First-principles data

Q: What does r2SCAN on HSE06 geometries give for the N-Si pair (N$_\text{O}$–Si$_\text{La}$) in hexagonal La$_{2}$O$_{3}$ (charge -1, spin 1/2, on the O site with 4 La at a mean 2.39 Å, about C1 symmetry, nucleus: La with 7 O at 2.32 to 2.74 Å, 6.71 Å from the atom with the most spin) (remark: this charge is never the stable one; the cell is far too small for this state; the isotropic part lacks core polarization)?
A: The isotropic part of the ¹³⁹La hyperfine tensor is 21.7 MHz and the lanthanum-139 axial hyperfine parameter b (with A∥ = a + 2b) is -0.41 MHz.